DFT results

| Crystal | Symmetry | Case | Method | Density of states within about 0.2 eV of the Fermi level [states/eV per atom] |
|---|---|---|---|---|
| V4AuSiC2(11-20) surface | P-6m2, No. 187 | 4.4 Å slab | vdW-DF-C09 | 0.598 |